| Formula | System | Theory | Remark | Result |
|---|---|---|---|---|
| dehydrated a-SiO2 surface carrying free OH groups (1.4 per nm²) alongside strained, exposed Si atoms | Cl atom (bonded to Si of the surface) of reacted AlCl3 (split into AlCl2 (on O) and Cl (on Si)), 0.69 nm⁻² coverage | PBEsol ΔSCF on r2SCAN+rVV10 geometries | not checked against measurements; one small patch, and a learned potential made the glass; the surface is metastable, as it has a lower form; other products may be lower | chemical shift ΔEb of the chlorine 2p3/2 binding energy relative to chlorine bonded to aluminum in AlCl3 vapour -0.69 eV |
| wurtzite (B4) ZnO with a bare (10-10) surface | Cl atom (bonded to 2 Zn of the surface; one of 2 alike) of the adsorbed product of the step HfCl3* → HfCl2* + Cl* (earlier: HfCl4 dissociates at its bond to Cl), 0.75 nm⁻² coverage | HSE06 ΔSCF on r2SCAN+rVV10 geometries | not checked against measurements; the product may have lower forms | chemical shift ΔEb of the chlorine 2p3/2 binding energy relative to chlorine bonded to hafnium in HfCl4 vapour -1.94 eV |
| clean CoSi2(111) surface with Si–Co–Si trilayer termination | Cl atom (bonded to Zr, and to Si of the surface; one of 2 alike) of intact adsorbed ZrCl4, 0.91 nm⁻² coverage | r2SCAN ΔSCF on r2SCAN+rVV10 geometries | not checked against measurements; at best metastable, as a reacted form is lower | Cl 2p3/2 binding energy plus the adsorbate-free surface's work function minus the 2p3/2 binding energy of Cl bonded to Zr in gaseous ZrCl4 -1.95 eV; initial-state term of ΔEB(Cl 2p3/2) relative to Cl attached to Zr in ZrCl4 gas, after adding the work function Φ of the adsorbate-free surface 0.66 eV; core-hole screening part of the Cl 2p3/2 CLS relative to Cl bonded to Zr in an isolated ZrCl4 molecule, with the pre-adsorption surface work function added to the binding energy -2.61 eV |
| bare C54-TiSi2(001) | Cl atom (bonded to Ta) of intact adsorbed TaCl5, coverage 0.64 per nm² | RPBE ΔSCF on r2SCAN+rVV10 geometries | not checked against measurements; the thin slab distorts; the surface is metastable, as it has a lower form; at best metastable, as a reacted form is lower; a charge-transfer final state, so the main line may lie higher | ΔEB(Cl 2p3/2) vs. TaCl5(g) (Cl bound to Ta, 2.27 Å from its heavy neighbor) after adding the work function Φ of the adsorbate-free surface -5.00 eV |